According to mBEEF, Sr2Ir3AgSn4 (space group P-4m2) has a density of states within about 0.4 eV of the Fermi level of 0.587 states/eV per atom. At the HISS level, a niobium substitutional on tantalum (Nb_Ta) (next to 4 Ge and 1 Si) in tetragonal V₂Ta₂GeSi (space group P4mm, #99) (1 out of 8) shows a density of states within about 0.4 eV of the Fermi level of 0.354 states/eV per atom. At the optB88-vdW level, a tungsten substitutional on palladium (W_Pd) in orthorhombic Ta-Pd compound TaPd₂ (space group Immm, #71) (1 out of 18) shows a density of states within about 0.4 eV of the Fermi level of 0.665 states/eV per atom. At the DFT (PBEsol) level, orthorhombic La₂Ru₅Si₄ (lanthanum ruthenium silicide) (space group Fmmm, #69) shows a density of states within about 0.4 eV of the Fermi level of 0.392 states/eV per atom. According to r2SCAN+SOC, a cadmium substitutional on silver (Cd_Ag) in tetragonal Pt-Pd-Ag compound PtPd₉Ag₂ (space group P4/mmm, #123) (1 out of 4) has a density of states within about 0.4 eV of the Fermi level of 1.170 states/eV per atom. According to DFT (PBEsol), Pt substituting for Pd in LaPdCuSn2 (space group Cmme) (1 in 6) has a density of states within about 0.4 eV of the Fermi level of 0.445 states/eV per atom. At the rVV10 level, a copper substitutional on tantalum (Cu_Ta) in 1T-tantalum disulfide (space group P3̄m1, #164) (1 out of 9) shows a density of states within about 0.4 eV of the Fermi level of 0.392 states/eV per atom. At the GAM level, a manganese substitutional on cobalt (Mn_Co) (site 1 of 7) in trigonal Ru-Rh-Co compound Ru₃Rh₄Co₇ (space group P3m1, #156) (doped with 14.3% manganese) shows a density of states within about 0.4 eV of the Fermi level of 1.194 states/eV per atom, a spin polarisation near the Fermi level of -16.69 %, a net spin moment of the cell of 14.73 μB and a largest spin moment on one atom of 3.213 μB.